First-principles data

r2SCAN+rVV10 shifted to the HSE06 gap gives Tl2NbBr4F2 (I4/mmm) a zero-frequency electronic refractive index of 2.09, an electronic dielectric constant of 4.35, a RI at 589 nm of 2.17, a long-wavelength birefringence of 0.085, an optical birefringence at 589 nm of 0.111 and an optical absorption edge at 1 μm⁻¹ (direct transitions only) of 2.72 eV.